HSE06 hybrid DFT predicts that In-site Be ($\mathrm{Be_{In}}$) in cubic In$_{2}$O$_{3}$ (charge 0, spin 1/2, on the In site with 6 O at a mean 2.19 Å, about C1 symmetry, nucleus: In with 6 O at 2.13 to 2.28 Å, 4.75 Å from the atom with the most spin) (remark: a lower, rearranged state exists) has an indium-115 quadrupole coupling constant eQV_zz/h of -87.8 MHz, a η$_{Q}$ of 0.83, an atomic spin population (Voronoi partitioning) of 0.000 electrons, an atomic s spin population ρ$_{s}$ (PAW sphere) of -0.001 electrons and a d-orbital spin population in the atom's PAW sphere of 0.002 electrons.